We ran r²SCAN on O vacancy near the amorphous La2O3/amorphous HfO2 interface (interface 1, depth 0.5 Å into a-La2O3, CN(Hf) = 1, CN(La) = 3) (remark: one site in one model; a lower structure may be missing; the same calculation in HSE06 missed its lab check) and found that its disproportionation energy U_eff for 2 D^q → D^(q+1) + D^(q−1), q = +1 is 0.41 eV.

We ran LAK on r2SCAN geometries on an O atom (bonded to 1 In and 3 Zn; 2.57 Å from the defect) at interstitial H (charge +1; as a hydroxyl; nearest metals Zn at 2.4 Å, Zn at 2.6 Å, In at 2.7 Å, In at 2.9 Å and In at 2.9 Å) in amorphous In-Zn oxide (In:Zn = 2:1) (remark: such values missed their lab check; a learned potential made the glass) and found that its ¹⁷O quadrupole coupling C_Q (eQV_zz/h) is -2.83 MHz.

When the product complex of the gas-phase ligand exchange Rh(acac)(cod) + AlH(CH3)2 → RhH(cod) + Al(acac)(CH3)2 (singlet; acac: acetylacetonate, cod: 1,5-cyclooctadiene) is calculated with PBE0-D3(BJ)//ωB97X-D3(BJ) (remark: not checked against measurements), the relative enthalpy ΔH at 298 K (isolated reactants taken as zero) is -222.7 kJ mol⁻¹.

When migration of F interstitials along the (011) twin boundary in NiSi with the MnP structure is calculated with r²SCAN (remark: not checked against measurements; some host atoms leave their sites in the lowest form), the migration activation energy Ea,m parallel to [100] is 0.86 eV and the migration activation energy Ea,m parallel to [01-1] is 0.71 eV.

We ran rev-vdW-DF2 on the band of the antisymmetric N-H stretch of NH2 bonded to Si (the higher in wavenumber of 2 such; one mode per cell) at the reacting site before the step N-H* + SiMe3(NMe2) → N-SiMe3* + HNMe2 on amorphous Si3N4 with 4.3 NH2 and 4.3 NH per nm² (1.2 nm² cell) (remark: one small patch, and a learned potential made the glass) and found that its average length of the bonds undergoing the stretching vibration is 1.020 angstrom.

We ran LAK on r2SCAN geometries on a Ga atom (bonded to 4 O; 3.86 Å from the defect) at an O vacancy (charge +2; the missing O was bonded to 2 Ga and 1 Zn; nearest metals Zn at 2.2 Å, Ga at 2.9 Å, Ga at 3.4 Å, Ga at 3.4 Å and Zn at 3.4 Å) in amorphous oxide of Ga and Zn in the atomic ratio 2:1 (remark: such values missed their lab check; a learned potential made the glass; includes a lasting rearrangement of the glass) and found that its ⁷¹Ga NMR quadrupolar coupling parameter C_Q is -22.5 MHz.

We ran HSE06 on r2SCAN+rVV10 geometries on Zn and Hf co-doped wurtzite Al0.75Sc0.25N (8.33% and 8.33% of cation sites, respectively) (stress-free, single Al28Sc12Hf4Zn4N48 special quasirandom structure, lowest-barrier path found without constraints for polarization reversal in 48 formula units) (remark: not checked against measurements) and found that its polarization reversal barrier is 58.5 meV per formula unit.

When a surface Hf atom (bonded to 5 O and N, and to O of the adsorbate; 1.2 Å below the adsorbate-free surface's top heavy atom) beside intact adsorbed CO2 on aminated monoclinic HfO2(001), with 3.8 bridging NH2 and 3.8 bridging OH per nm² (coverage 0.95 per nm²) is calculated with r2SCAN ΔSCF on r2SCAN+rVV10 geometries (remark: its lab check passed, but had no case like this; the surface is metastable, as it has a lower form; at best metastable, as a reacted form is lower; less sure for a transition metal in a compound), the Hf 4f7/2 chemical shift referenced to the substrate's own Hf 4f7/2 line is 0.05 eV, the Hf 4f7/2 initial-state shift vs. the substrate line is -0.10 eV and the core-hole screening contribution to the Hf 4f7/2 BE shift relative to the substrate signal is 0.15 eV.

We ran HSE06 at r2SCAN's lattice on Ge on Si's site next to P on Si's site in 4H-SiC [P63mc] (4H polytype, charge +1, Cs symmetry) and found that its average P–C bond length over 4 bonds to the defect P is 1.816 angstrom.

We ran LAK on r2SCAN geometries on an H atom (neighbours In at 1.79 Å (which has 4 O); nearest O at 2.65 and 2.85 Å) at an O vacancy holding one H (charge -1; as H on metal; the missing O was bonded to 2 In, 1 Ga and 1 Zn; nearest metals Ga at 2.1 Å, In at 2.1 Å, Zn at 2.5 Å, In at 2.5 Å and In at 3.6 Å) in amorphous In-Ga-Zn oxide (In:Ga:Zn = 3:2:1) (remark: such values missed their lab check, which had only other elements; a learned potential made the glass; metals trap two of the electrons, and in HSE06 such forms are almost never as stable as charge +1; includes a lasting rearrangement of the glass) and found that its C_Q (e²qQ/h) of ²H is 0.056 MHz and its quadrupole asymmetry parameter η is 0.04.

We ran LDA on vacancy-compensated Ho-doped Pca2₁ ZrO2, Ho on 6.25% of cation sites and vacancies on 1.56% of O sites (stress-free, single Zr30Ho2O63 special quasirandom structure, lowest-barrier path found without constraints for polarization reversal in 32 formula units) (remark: not checked against measurements) and found that its polarization reversal barrier is 22.6 meV per formula unit.

We ran RPBE on Bi diffusion along the Σ11 [1-10] symmetric tilt boundary with a (113) boundary plane in fcc Rh (remark: the same calculation in r2SCAN missed its lab check) and found that its substitutional Bi energy relative to the most stable Bi site there is 0.00 eV and its E(Bi_Rh + V_Rh pair) − E(most stable Bi state there) is 0.49 eV.

We ran RPBE ΔSCF on r2SCAN+rVV10 geometries on a surface Ta atom (bonded to 10 Ta, and to C of the adsorbate; level with the adsorbate-free surface's top heavy atom) beside the adsorbed product of the step AlMe2* → AlMe* + Me* (earlier: AlMe3 monomer dissociates at its bond to Me) on pristine Ta(110) (surface concentration Γ = 0.81 nm⁻²) (remark: its lab check passed, but had no case like this; the product may have lower forms) and found that its binding energy of the Ta 4f7/2 photoemission line (zero at the Fermi level, calibrated using one measured line) is 21.91 eV and its Ta 4f7/2 chemical shift referenced to the substrate's own Ta 4f7/2 line is 0.34 eV.

When a substitutional Si impurity at the O site in C-type lanthanum oxide is calculated with r2SCAN with HSE06 band edges (remark: an unsure finite-size correction; such peaks were too low in GaN), the peak emission energy Eem for electron capture at charge +6 (if radiative) is 1.82 eV.

When the band of the bend of CH bonded to two C and Ir (the 6th highest in wavenumber of 8 such; one mode per cell) at the reacting site after the step O-H* + Ir(EtCp)(cod) → O-Ir(cod)* + EtCpH (cod = 1,5-cyclooctadiene) on α-cristobalite SiO2(101) surface with 4.9 single silanol groups per nm² (slab model with a cell area of 1.6 nm²) is calculated with r2SCAN+rVV10 (remark: the product may have lower forms), the share of the assigned vibration in the band is 59 %.

We ran r2SCAN-D4/SMD//B3LYP-D4 on the H3PO4/H3O⁺ pathway for Si–N cleavage of the SiO_xN_y model cluster Si(OSiH3)(NH2)2-NHSiH3 in water (explicit solvation by 3 extra waters, 1 molar etchant in preassociated form, associative channel) (remark: this method missed its lab check; probably overstates the barrier, as another protonated group would leave first; ωB97M-V's Si-N barriers are far below those from measured etch rates) and found that its largest free energy barrier at 25 °C measured from the reactants or any preceding minimum is 37.7 kJ mol⁻¹ and its log10 of the Eyring rate constant per bond (s⁻¹) at 25 °C and 1 M preassociated etchant is 6.2.